Computed values

At the SCAN+rVV10 level, Mg5ZnGeO8 in Immm shows an enthalpy of mixing ΔH_mix from the Fm-3m end members Mg6GeO8 and Zn6GeO8 of -0.752 meV/atom.